| Formula | Case | Method | Effective coordination number of Hf | Mean bond length of Hf [Å] | Effective coordination number of Zr | Mean bond length of Zr [Å] | Effective coordination number of O | Mean bond length of O [Å] |
|---|---|---|---|---|---|---|---|---|
| P42/nmc tetragonal modification of Hf0.5Zr0.5O2 | film constrained in plane to the (011) net of the polar phase, biaxially strained by -1%, own lowest-energy orientation, alloy modeled by one Hf16Zr16O64 SQS | r2SCAN+rVV10 | 6.6 | 2.138 | 6.7 | 2.151 | 3.3 | 2.144 |